Computed values

HfWSi (space group Pnma) by DFT (PBEsol) => formation enthalpy -0.67 eV/atom
indium monotelluride (InTe) (space group Fmm2) by HSE06+D3(BJ) (remark: doubtful: it includes the strain energy of another functional's geometry) => formation enthalpy -0.35 eV/atom; vs expt.: InTe (I4/mcm): formation enthalpy -17.2 kcal/mol (298 K)
Zr3S3SeTe2 (space group P31m) by rVV10 => formation enthalpy -1.35 eV/atom
Zr2PdIn (space group P4/mmm) by N12 => formation enthalpy -0.47 eV/atom
CaSn3Te4 (space group Pm-3m) by SG4 => formation enthalpy -0.62 eV/atom
LuScCS (space group R3m) by r2SCAN+SOC => formation enthalpy -1.60 eV/atom
Y2ZnAl3 (space group P63/mmc) by r2SCAN meta-GGA => formation enthalpy -0.53 eV/atom
CsSbBr6 (space group R-3) by HSE06 hybrid DFT => formation enthalpy -0.93 eV/atom
Co2InGe2 (space group P-3m1) by BLYP => formation enthalpy 0.08 eV/atom
CaCuGe (space group P-6m2) by mBEEF (remark: doubtful: it relaxed to a cell whose proportions differ from the given one's by over 8%) => formation enthalpy -0.47 eV/atom
CdSc2ZrO (space group P4/mmm) by MACE-MPA-0 (machine-learned potential) => formation enthalpy -1.36 eV/atom
Ge3S2Se4 (space group P3m1) by DFT-LDA (remark: doubtful: it includes the strain energy of another functional's geometry) => formation enthalpy -0.16 eV/atom
CuBS2 (space group I-42d) by DFT-LDA => formation enthalpy -0.51 eV/atom
WCrB2 (space group Amm2) by RPA@r2SCAN => formation enthalpy -0.42 eV/atom
RbCuSe (space group P-6m2) by MS2 (remark: doubtful: it includes the strain energy of another functional's geometry) => formation enthalpy -0.63 eV/atom
CaRhGeSi2 (space group I4mm) by HSE06 hybrid DFT => formation enthalpy -0.65 eV/atom